We ran r2SCAN on antiperovskite MgCo₃C [Pm-3m, #221] and found that its magnetic moment per atom is 0.0 Bohr magnetons per atom. We ran r2SCAN on Pd₆AuBi [Fm-3m, #225] and found that its dNN(Pd–Au) is 2.85 angstrom and its dNN(Pd–Bi) is 2.85 angstrom.